* O at an interstitial site in low-density amorphous InGaZnO₄, ρ = 5.24 g cm⁻³, at a site where it rests at charge 0 as a peroxide ion, with O bonded to Ga at 1.87 Å, Zn at 2.11 Å, and O bonded to Ga at 1.91 Å, In at 2.54 Å, Fermi level at the conduction band minimum, against ½O2: HISS (remark: a learned potential made the glass; not checked against measurements, and a related check on crystals missed; a single hole may be bound too weakly; one site in one model; a lower form of another sort isn't counted) formation energy (charge -1) 0.12 eV
* SiHCl2 adsorbed on Mo(111): RPBE//rev-vdW-DF2 (remark: the same calculation in rev-vdW-DF2 missed its lab check; some starts fell apart, so it may be short-lived) formation energy (against HCl(g), SiH4(g) and H2(g)) -2.90 eV
* CCHC(C)CHCHCC(ads) on Ru(0001): rev-vdW-DF2 (remark: this method missed its lab check) formation energy (against CH4(g) and H2(g)) 8.21 eV
* CCHCHCCCO(ads) on Ir(211): rev-vdW-DF2 (remark: this method missed its lab check) formation energy (against CH4(g), H2O(g) and H2(g)) 6.71 eV
* V_O near the SiO₂/Si(001) interface, depth 3.1 Å from interface 2 into amorphous SiO₂, site bonded to 2 Si, EF at VBM(Si), relative to gas-phase O₂ molecules: r2SCAN meta-GGA (remark: one site in one model; not checked against measurements) formation energy (charge 0) 5.68 eV
* adsorbed SiICH₂CHCH₂ on the Ni-terminated (100) surface of δ-Ni₂Si (axis convention b < a < c): optB88-vdW//rev-vdW-DF2 (remark: the same calculation in rev-vdW-DF2 missed its lab check) formation energy (against CH4(g), SiH4(g), HI(g) and H2(g)) -0.15 eV
* CHCHCHCHCH(ads) on Ni(111): r2SCAN+rVV10//rev-vdW-DF2 (remark: the same calculation in rev-vdW-DF2 missed its lab check) formation energy (against CH4(g) and H2(g)) 5.28 eV
* adsorbed H atom on H-precovered Rh(111), precoverage 13.9 × 10¹⁴ cm⁻², surface cell area 1.01 nm²: rev-vdW-DF2 (remark: this method missed its lab check on clean surfaces) formation energy (against H2(g)) -0.47 eV, change in adsorption energy from the clean surface (positive if weaker) 0.05 eV
* CH₃CH₂CH on the Ru/Si-terminated CsCl-type RuSi(110) surface: optB88-vdW//rev-vdW-DF2 (remark: the same calculation in rev-vdW-DF2 missed its lab check) formation energy (against CH4(g) and H2(g)) 2.39 eV
* O vacancy in the vicinity of the a-InGaZnO₄/a-SiO₂ interface, at a depth of 5.6 Å in amorphous SiO₂ from interface 1, 2-fold coordinated by Si, EF = E_VBM of a-InGaZnO₄, relative to molecular O₂: r2SCAN meta-GGA (remark: one site in one model; not checked against measurements) formation energy (charge 0) 5.70 eV
* CH₃C(CH₂)NCHC/CoSi₂(111) (Si-terminated): RPBE//rev-vdW-DF2 (remark: the same calculation in rev-vdW-DF2 missed its lab check) formation energy (against CH4(g), NH3(g) and H2(g)) 7.75 eV
* interstitial H near the interface of amorphous ZrO2 on amorphous Al2O3, 1.7 Å into the amorphous Al2O3 from interface 1, bonded to 1 O at charge +1, bonded to 1 Al at charge -1, Fermi level at the VBM of amorphous ZrO2, against H2 molecules: HISS (remark: one site in one model; not checked against measurements) formation energy (charge +1) -3.84 eV, formation energy (charge -1) 4.94 eV
* SiCl2N(CH3)2 adsorbed on Ni/Si-terminated NiSi(111): r2SCAN+rVV10//rev-vdW-DF2 (remark: the same calculation in rev-vdW-DF2 missed its lab check) formation energy (against CH4(g), NH3(g), SiH4(g), HCl(g) and H2(g)) -2.05 eV
* SiBr/NbSi₂(10-12) (Si-terminated): RPBE//rev-vdW-DF2 (remark: the same calculation in rev-vdW-DF2 missed its lab check) formation energy (against SiH4(g), HBr(g) and H2(g)) -1.21 eV
* O vacancy in the vicinity of the a-SiO₂/a-Hf₀.₅Zr₀.₅O₂ interface, with the Fermi level at the a-Hf₀.₅Zr₀.₅O₂ VBM and O₂ molecules as reference state, 0.3 Å into a-Hf₀.₅Zr₀.₅O₂ from interface 1, bonds to 1 silicon and 1 zirconium: HISS (remark: one site in one model; a lower structure may be missing; not checked against measurements) formation energy (charge +2) -1.83 eV
* SiHOC(CH₃)(CHC(CH₃)(O)) on an IrSi(011) surface with an outermost Si layer (Miller indices for b < a < c): optB88-vdW//rev-vdW-DF2 (remark: the same calculation in rev-vdW-DF2 missed its lab check) formation energy (against CH4(g), H2O(g), SiH4(g) and H2(g)) 1.66 eV
* atomic Ni adsorbed on Al/Ni-terminated NiAl(110): RPBE//rev-vdW-DF2 (remark: the same calculation in rev-vdW-DF2 missed its lab check) formation energy (against Ni(s)) 0.87 eV
* incorporated water (one molecule, as H2O or two hydroxyls) in amorphous In-Ga-Zn-O with [In]:[Ga]:[Zn] = 1:3:2, at a site beside a void where it rests at charge 0 as two hydroxyls, with O bonded to Ga at 1.81 Å, Zn at 1.97 Å, and O bonded to Ga at 1.91 Å, Ga at 2.05 Å, Zn at 2.24 Å, Fermi level at the conduction band minimum, against water vapour: r2SCAN meta-GGA (remark: a learned potential made the glass; not checked against measurements, and a related check on crystals missed; without dispersion; one site in one model) formation energy (charge 0) -0.89 eV
* O vacancy close to the GaN(1-100)/SiO₂ interface, 0.7 Å into the amorphous SiO2 from interface 2, at a site bonded to 1 Ga + 1 Si, Fermi level at the VBM of GaN, against O2 molecules: HISS (remark: one site in one model; not converged with the cell's size; not checked against measurements) formation energy (charge +2) 0.87 eV, formation energy (charge +1) 3.11 eV
* cyclo[CCHCHCHCHCH] adsorbed on Si-terminated TiSi(210) (axes b < c < a): optB88-vdW//rev-vdW-DF2 (remark: the same calculation in rev-vdW-DF2 missed its lab check) formation energy (against CH4(g) and H2(g)) 5.99 eV
* N_O defect in a-In-Ga-Zn-O with a cation ratio of In:Ga:Zn = 4:1:1, O site with bonds to Ga (1.85, 1.87 Å) and In (2.13 Å) before defect formation, εF at the CBM, μ = ½E(N₂) and ½E(O₂): DD-PBE0 (remark: a learned potential made the glass; not checked against measurements, and a related check on crystals missed; a single hole may be bound too weakly; one site in one model) formation energy (charge 0) 4.54 eV
* cyclo[CCCHCHCH] adsorbed on Al-terminated RuAl(100) precovered with 5.6 Cl per nm², surface cell area 1.07 nm²: optB88-vdW//rev-vdW-DF2 (remark: the same calculation in rev-vdW-DF2 missed its lab check on clean surfaces; the layer rearranges into a higher form than its reference, and a lower one may exist; the search may have missed a lower arrangement of the layer) formation energy (against CH4(g) and H2(g)) 5.87 eV, change in adsorption energy from the clean surface (positive if weaker) 0.46 eV
* Cl_O defect in a-In-Zn-O (In/Zn = 2/1), O site with original O–In bond lengths of 2.07, 2.15, 2.23 and 2.52 Å, EF at the CBM, referenced to ½Cl₂ and ½O₂: HSE06 (relaxed in HSE06) (remark: a learned potential made the glass; not checked against measurements; one site in one model; includes a lasting rearrangement of the glass) formation energy (charge +1) 0.97 eV
* SiFI adsorbed on Si-terminated C54-TiSi2(111): r2SCAN+rVV10//rev-vdW-DF2 (remark: the same calculation in rev-vdW-DF2 missed its lab check; some starts fell apart, so it may be short-lived) formation energy (against HF(g), SiH4(g), HI(g) and H2(g)) -2.50 eV
* interstitial hydrogen close to the interface between Al₂O₃ and GaN(0001), 3.7 Å into the amorphous Al2O3 from interface 1, the Ga face, (0001), of GaN against Al2O3, bonded to 1 O at charge +1, bonded to 2 Al at charge -1, Fermi level at the VBM of GaN, against H2 molecules: HSE06 hybrid DFT (remark: one site in one model; not checked against measurements) formation energy (charge 0) 2.40 eV, formation energy (charge -1) 3.38 eV
* MoO(NH₃)(OH) on Mo/N-terminated β-Mo₂N(001): optB88-vdW//rev-vdW-DF2 (remark: the same calculation in rev-vdW-DF2 missed its lab check) formation energy (against Mo(s), NH3(g), H2O(g) and H2(g)) -3.25 eV
* hydrogen at an interstitial site near the junction of monoclinic-phase HfO₂(001) and amorphous SiO₂, 2.3 Å into the monoclinic HfO2 from interface 2, bonded to 1 O at charge +1, bonded to 2 Hf at charge -1, Fermi level at the VBM of monoclinic HfO2, against H2 molecules: r2SCAN meta-GGA (remark: one site in one model; its depth differs with its charge; not checked against measurements) formation energy (charge +1) -2.86 eV, formation energy (charge -1) 4.13 eV
* WO(C2H4)F3 adsorbed on W(110): rev-vdW-DF2 (remark: this method missed its lab check) formation energy (against W(s), CH4(g), HF(g), H2O(g) and H2(g)) -3.25 eV
* CH2 adsorbed on Si-terminated ZrSi2(021) (axes c < a < b): RPBE//rev-vdW-DF2 (remark: the same calculation in rev-vdW-DF2 missed its lab check) formation energy (against CH4(g) and H2(g)) 0.91 eV
* adsorbed SiN(CH₃)₂ on silicon-terminated MoSi₂(10-11) (hexagonal polymorph): optB88-vdW//rev-vdW-DF2 (remark: the same calculation in rev-vdW-DF2 missed its lab check) formation energy (against CH4(g), NH3(g), SiH4(g) and H2(g)) 0.28 eV